Simulation summary

| Compound | Space group | System | Functional | Remark | Maximum zone-center phonon frequency (no LO-TO splitting) [1/cm] |
|---|---|---|---|---|---|
| hexagonal potassium metagallate | P6₃/mmc | on the lattice of KScO2 | LDA | without LO-TO splitting | 529 |